Computed values

Au2Sb in P63/mmc by WC -> density of states N(E) averaged over approximately E_F ± 0.2 eV 0.330 states/eV per atom
MgYAl4 in Immm, (100) surface, 6.7 Å film by GGA-PBEsol (remark: doubtful) -> density of states N(E) averaged over approximately E_F ± 0.2 eV 0.507 states/eV per atom
Ca3Sc2HfAs6 in C2/m, (010) surface, 5.9 Å film by r²SCAN -> density of states N(E) averaged over approximately E_F ± 0.2 eV 0.541 states/eV per atom
VPt7 in I4/mmm by GGA-PBEsol -> density of states N(E) averaged over approximately E_F ± 0.2 eV 1.245 states/eV per atom, spin polarisation of the electronic states near the Fermi level 17.61 %, Voigt–Reuss–Hill shear modulus 96.82 GPa, aggregate Young's modulus Y (VRH) 260.7 GPa, second-order elastic constant C11 374.2 GPa, second-order elastic constant C12 246.0 GPa
Ba6Sr8Ni intermetallic in R-3, no. 148, (0001) face, 13.9 Å film by GGA-PBEsol -> density of states N(E) averaged over approximately E_F ± 0.2 eV 1.240 states/eV per atom
kotulskite (palladium monotelluride), (10-10) face, 14.4 Å film by HSE03 -> density of states N(E) averaged over approximately E_F ± 0.2 eV 0.370 states/eV per atom
niobium nickel germanide (NbNiGe) in Pnma, no. 62, (010) face, 3.7 Å film by r²SCAN+rVV10 -> density of states N(E) averaged over approximately E_F ± 0.2 eV 0.991 states/eV per atom
molybdenum nitride (Mo3N2) in R-3m, no. 166, (10-11) face, 7.3 Å film by mBEEF -> density of states N(E) averaged over approximately E_F ± 0.2 eV 0.516 states/eV per atom